Computed values

When p-type conduction in rhenium nitride tetrachloride (space group I4) is calculated with HSE06+SOC, the Seebeck coefficient S at T = 900 K and doping concentration 1e+18 cm⁻³ is 862 μV/K, the Seebeck coefficient S at T = 900 K and doping concentration 1e+19 cm⁻³ is 664 μV/K, the Seebeck coefficient S at T = 900 K and doping concentration 1e+20 cm⁻³ is 466 μV/K and the Seebeck coefficient S at T = 900 K and doping concentration 1e+21 cm⁻³ is 269 μV/K. We ran HSE06+SOC on p-type conduction in orthorhombic arsenic(V) oxide (remark: The holes are so heavy that they may hop rather than move in bands, which the calculation assumes) and found that its Seebeck coefficient S at T = 900 K and doping concentration 1e+18 cm⁻³ is 820 μV/K, its Seebeck coefficient S at T = 900 K and doping concentration 1e+19 cm⁻³ is 622 μV/K, its Seebeck coefficient S at T = 900 K and doping concentration 1e+20 cm⁻³ is 423 μV/K and its Seebeck coefficient S at T = 900 K and doping concentration 1e+21 cm⁻³ is 221 μV/K. When holes in BaZrGe2O7 (space group C2) is calculated with HSE06+SOC, the Seebeck coefficient S at T = 900 K and doping concentration 1e+18 cm⁻³ is 818 μV/K, the Seebeck coefficient S at T = 900 K and doping concentration 1e+19 cm⁻³ is 619 μV/K, the Seebeck coefficient S at T = 900 K and doping concentration 1e+20 cm⁻³ is 421 μV/K and the Seebeck coefficient S at T = 900 K and doping concentration 1e+21 cm⁻³ is 226 μV/K. We ran HSE06+SOC on electrons in CaSi2O5 (space group P-1) and found that its Seebeck coefficient S at T = 900 K and doping concentration 1e+18 cm⁻³ is -536 μV/K, its Seebeck coefficient S at T = 900 K and doping concentration 1e+19 cm⁻³ is -339 μV/K and its Seebeck coefficient S at T = 900 K and doping concentration 1e+20 cm⁻³ is -157 μV/K. When electrons in Ruddlesden-Popper Sr2ZrO4 (space group I4/mmm) is calculated with r2SCAN+SOC, the Seebeck coefficient S at T = 900 K and doping concentration 1e+18 cm⁻³ is -623 μV/K, the Seebeck coefficient S at T = 900 K and doping concentration 1e+19 cm⁻³ is -425 μV/K, the Seebeck coefficient S at T = 900 K and doping concentration 1e+20 cm⁻³ is -227 μV/K and the Seebeck coefficient S at T = 900 K and doping concentration 1e+21 cm⁻³ is -55 μV/K. We ran HSE06+SOC on electrons in CuPt-ordered GaAlAs2 (space group R3m) and found that its Seebeck coefficient S at T = 900 K and doping concentration 1e+18 cm⁻³ is -486 μV/K, its Seebeck coefficient S at T = 900 K and doping concentration 1e+19 cm⁻³ is -314 μV/K and its Seebeck coefficient S at T = 900 K and doping concentration 1e+20 cm⁻³ is -210 μV/K. When free carriers (electrons) in TlAs$_{2}$O$_{6}$ (space group P$\bar{3}$1m) is calculated with HSE06+SOC, the Seebeck coefficient S at T = 900 K and doping concentration 1e+18 cm⁻³ is -485 μV/K, the Seebeck coefficient S at T = 900 K and doping concentration 1e+19 cm⁻³ is -291 μV/K and the Seebeck coefficient S at T = 900 K and doping concentration 1e+20 cm⁻³ is -121 μV/K. We ran r2SCAN+SOC on free carriers (electrons) in β-barium orthotitanate and found that its Seebeck coefficient S at T = 900 K and doping concentration 1e+18 cm⁻³ is -751 μV/K, its Seebeck coefficient S at T = 900 K and doping concentration 1e+19 cm⁻³ is -553 μV/K, its Seebeck coefficient S at T = 900 K and doping concentration 1e+20 cm⁻³ is -358 μV/K and its Seebeck coefficient S at T = 900 K and doping concentration 1e+21 cm⁻³ is -179 μV/K. We ran HSE06+SOC on electrons in TlSe-type InGaSe2 (space group I4/mcm) and found that its Seebeck coefficient S at T = 900 K and doping concentration 1e+18 cm⁻³ is 0 μV/K, its Seebeck coefficient S at T = 900 K and doping concentration 1e+19 cm⁻³ is -35 μV/K and its Seebeck coefficient S at T = 900 K and doping concentration 1e+20 cm⁻³ is -129 μV/K. We ran r2SCAN+SOC on electrons in Cs2Hg3Ge2S8 (space group P-1) and found that its Seebeck coefficient S at T = 900 K and doping concentration 1e+18 cm⁻³ is -563 μV/K, its Seebeck coefficient S at T = 900 K and doping concentration 1e+19 cm⁻³ is -368 μV/K, its Seebeck coefficient S at T = 900 K and doping concentration 1e+20 cm⁻³ is -198 μV/K and its Seebeck coefficient S at T = 900 K and doping concentration 1e+21 cm⁻³ is -77 μV/K. When holes in TlP5 (space group Pmc21) is calculated with r2SCAN+SOC (remark: The undoped crystal's own electrons and holes change the coefficient by 10 μV/K or more up to 10¹⁸ per cm³ at 900 K, and the second set's often at heavier doping and lower temperature too. Those values hang on the gap, and on giving electrons and holes the same relaxation time. r2SCAN usually makes a gap too narrow. HSE06 gives these bands a gap of 1.67 eV), the Seebeck coefficient S at T = 900 K and doping concentration 1e+18 cm⁻³ is 744 μV/K, the Seebeck coefficient S at T = 900 K and doping concentration 1e+19 cm⁻³ is 571 μV/K, the Seebeck coefficient S at T = 900 K and doping concentration 1e+20 cm⁻³ is 373 μV/K and the Seebeck coefficient S at T = 900 K and doping concentration 1e+21 cm⁻³ is 180 μV/K. When p-type conduction in 2H-copper scandium oxide is calculated with r2SCAN+SOC, the Seebeck coefficient S at T = 900 K and doping concentration 1e+18 cm⁻³ is 889 μV/K, the Seebeck coefficient S at T = 900 K and doping concentration 1e+19 cm⁻³ is 691 μV/K, the Seebeck coefficient S at T = 900 K and doping concentration 1e+20 cm⁻³ is 492 μV/K and the Seebeck coefficient S at T = 900 K and doping concentration 1e+21 cm⁻³ is 292 μV/K. When holes in PtSnS (space group Pca21) is calculated with r2SCAN+SOC (remark: The undoped crystal's own electrons and holes change the coefficient by 10 μV/K or more up to 10¹⁹ per cm³ at 900 K, and the second set's often at heavier doping and lower temperature too. Those values hang on the gap, and on giving electrons and holes the same relaxation time. r2SCAN usually makes a gap too narrow. HSE06 gives these bands a gap of 1.03 eV), the Seebeck coefficient S at T = 900 K and doping concentration 1e+18 cm⁻³ is 31 μV/K, the Seebeck coefficient S at T = 900 K and doping concentration 1e+19 cm⁻³ is 484 μV/K, the Seebeck coefficient S at T = 900 K and doping concentration 1e+20 cm⁻³ is 336 μV/K and the Seebeck coefficient S at T = 900 K and doping concentration 1e+21 cm⁻³ is 147 μV/K. When free carriers (electrons) in Ag$_{2}$HgGeSe$_{3}$S (space group Cm) is calculated with HSE06+SOC, the Seebeck coefficient S at T = 900 K and doping concentration 1e+18 cm⁻³ is -376 μV/K, the Seebeck coefficient S at T = 900 K and doping concentration 1e+19 cm⁻³ is -201 μV/K and the Seebeck coefficient S at T = 900 K and doping concentration 1e+20 cm⁻³ is -81 μV/K. When electrons in CaP (space group P-62m) is calculated with r2SCAN+SOC (remark: The undoped crystal's own electrons and holes change the coefficient by 10 μV/K or more up to 10¹⁸ per cm³ at 600 K and up to 10¹⁹ at 900 K, and the second set's often at heavier doping and lower temperature too. Those values hang on the gap, and on giving electrons and holes the same relaxation time. r2SCAN usually makes a gap too narrow. HSE06 gives these bands a gap of 0.97 eV), the Seebeck coefficient S at T = 900 K and doping concentration 1e+18 cm⁻³ is -205 μV/K, the Seebeck coefficient S at T = 900 K and doping concentration 1e+19 cm⁻³ is -430 μV/K, the Seebeck coefficient S at T = 900 K and doping concentration 1e+20 cm⁻³ is -301 μV/K and the Seebeck coefficient S at T = 900 K and doping concentration 1e+21 cm⁻³ is -147 μV/K. When free carriers (electrons) in Cs$_{3}$As$_{2}$Cl$_{9}$ (space group P$\bar{3}$m1) is calculated with r2SCAN+SOC, the Seebeck coefficient S at T = 900 K and doping concentration 1e+18 cm⁻³ is -711 μV/K, the Seebeck coefficient S at T = 900 K and doping concentration 1e+19 cm⁻³ is -513 μV/K, the Seebeck coefficient S at T = 900 K and doping concentration 1e+20 cm⁻³ is -315 μV/K and the Seebeck coefficient S at T = 900 K and doping concentration 1e+21 cm⁻³ is -120 μV/K.